Hf2 O8 Si1 Sn1 [Cmm2, #35] / HSE03 / computed Eg^dir 4.473 eV
CaMgLa2O5 [Immm] / rSCAN / computed band gap 3.14 eV